When a dilute Cr impurity in Al3N4Ti [Pm-3m] is calculated with r²SCAN (remark: it replaces Al; with a chemical potential of -2.23 eV for the replaced atom), the dissolution energy from the elemental solute is -1.77 eV.
We ran r2SCAN with HSE06 band edges on luzonite-type In0.25Ga0.75P and found that its p-type doping limit above the VBM is -0.50 eV and its EC − EF at the n-type dopability limit is -0.24 eV.
When V_O in baddeleyite (O2Zr) (site 4e at 0.43 0.17 0.66, in the growth that favours it most) is calculated with r2SCAN with HSE06 band edges (remark: further charges may be stable), the E_f(q = +2, EF = E_VBM) is -6.52 eV, the E_f(q = +1, EF = E_VBM) is -2.97 eV and the E_f(q = 0, EF = E_VBM) is 1.11 eV.
We ran r2SCAN on a learned potential's paths on nickel vacancy hopping in Ni3Sn-type Ni3Zr (path: the easiest) and found that its E_mig is 1.71 eV.
We ran r²SCAN on Al on Si's site next to a vacancy of Si in 3C-SiC [F-43m] (remark: Al_Si–v_Si(0) can rearrange into a lower defect; Al_Si–v_Si(-1) can rearrange into a lower defect; Al_Si–v_Si can rearrange into a lower defect) and found that its (0/−1) charge transition level above the VBM is 0.41 eV.
We ran HSE on the ordered Sb2Se0.75S2.25 (01-1) surface [P-1] (terminated by 2 S, with Se beneath, from the bulk band edges) and found that its EA is 4.55 eV.
We ran r2SCAN with HSE06 band edges on V_Ba in AsBBa3O3 [P63/mmc] (site 4f at 1/3 2/3 0.6) (remark: further charges may be stable) and found that its number of unpaired electrons (q = -1) is 1 and its number of unpaired electrons (q = -2) is 0.00.
We ran r2SCAN+rVV10 on the (10-10) surface of Cs3Nb2Br9 [P63/mmc] (ending in Br over half a plane of Cs and 4 Br) and found that its site-projected magnetic moment of the outermost Nb atoms is 0.60 μB.
We ran r²SCAN on the scheelite-type CaO4Se (101) surface (Ca-terminated, with O beneath, from the bulk band edges) and found that its EA is 2.36 eV.
When Cu_Hf in CuHf2LaN4 [Cmcm] is calculated with HSE, the (−2/−3) charge transition level above the VBM is 0.74 eV and the (−2/−3) charge transition level below the CBM is 0.26 eV.
When Ti_Mg in Cu2MgS4Ti [I-42m] is calculated with r2SCAN with HSE06 band edges, the zero-phonon transition energy for electron capture by the q = +2 defect is 1.21 eV, the Franck–Condon shift for electron capture at charge +2 is 0.11 eV, the average phonon energy for electron capture in charge state +2 is 42 meV, the Huang–Rhys factor (lower bound) for electron capture in the +2 charge state is 2.7, the classical energy barrier to non-radiative electron capture by the defect in charge state +2 is 2.69 eV and the emission peak energy for radiative electron capture in charge state +2 is 1.10 eV.
We ran r2SCAN+rVV10 on the (100) facet of bismuthinite (Bi2S3) [Pnma] (S-terminated, with Bi beneath, from the bulk band edges) and found that its E_vac − E_VBM is 5.78 eV.